Sc4Rh5In (P4/mmm), neutral Rh vacancy (next to 6 Rh and 8 Sc), 40-atom cell, from the pure elements; MS0 (remark: doubtful: it includes the strain energy of another functional's geometry); formation energy 2.72 eV
Y2AlCoIr2 (C2/m); DFT-r2SCAN; density of states within about 0.4 eV of the Fermi level 0.790 states/eV per atom; energy of mixing from Y2AlCo3 and Y2AlIr3 in the R-3m structure -29.08 meV/atom
AsSSc2 (10-10) (#166), film 10.8 angstroms in thickness; DFT-PBEsol; density of states within about 0.2 eV of the Fermi level 0.574 states/eV per atom
copper indium disulfide (100) (#62), film 12.8 angstroms in thickness; DFT-PBEsol; surface energy 0.42 J/m²
La2YO3 (P-3m1), neutral Y-on-La antisite, 24-atom cell, from the pure elements; MACE-MPA-0 (machine-learned potential); formation energy 0.25 eV
germanium(II) telluride, slab cut parallel to the (100) plane, thickness of about 12 Å, with substitution of the outermost Ge by Sn; DFT-PBEsol (remark: doubtful); work function 3.53 eV
GaLa2Ni2 (#15); PET-OMat-S (machine-learned potential); shear modulus (Hill average) 20.08 GPa; Young's modulus (Hill average) 54.92 GPa; Poisson's ratio (Hill average) 0.368; longitudinal speed of sound in a polycrystal 3.591 km/s; transverse speed of sound in a polycrystal 1.643 km/s; elastic Debye temperature 200.6 K
Mo2S8SnV (#156), point defect Sb_Mo (site 1 of 2), 1 of 6 replaced; SOGGA (remark: doubtful: it includes the strain energy of another functional's geometry); substitution energy 4.38 eV
Ag2CuNiO4 (#10); DFT-r2SCAN; density of states within about 0.4 eV of the Fermi level 0.321 states/eV per atom; spin polarisation near the Fermi level 14.21 %; largest spin moment on one atom 0.923 μB
Y3PtIn5 (P31m), Zn substituting for In (9-fold site), 1 in 15; DFT-HSE06; density of states within about 0.4 eV of the Fermi level 0.251 states/eV per atom
Mg3SSi (#74); DFT-PBEsol; density of states within about 0.4 eV of the Fermi level 0.193 states/eV per atom
Sc6SnZn5 (010) (#65), film 14.2 angstroms in thickness; r²SCAN+rVV10; density of states within about 0.2 eV of the Fermi level 0.958 states/eV per atom
AlIr2Mo (110) (#123), film 4.0 angstroms in thickness; DFT-PBEsol; density of states within about 0.2 eV of the Fermi level 0.941 states/eV per atom
B3GaN3P (11-20) (#156), film 7.2 angstroms in thickness; DFT-HSE06; mean distance to the nearest neighbour 1.588 Å; distance between the film's outermost nuclei 6.567 Å; shortest distance between two atoms 1.412 Å
Cu2CdGeS3Te (Cm), Pd substituting for Cu, 1 in 8; DFT-r2SCAN; lattice constant a 8.039 Å; lattice constant b 7.942 Å; lattice constant c 6.733 Å; mean distance from the doped site to its 4 nearest neighbours 2.500 Å; change in volume per atom 0.527 %
CsGeBiBr6 (P312), (11-20) surface, 10.9 Å film; DFT-PBEsol; mean distance to the nearest neighbour 2.777 Å; distance between the film's outermost nuclei 11.22 Å; shortest distance between two atoms 2.448 Å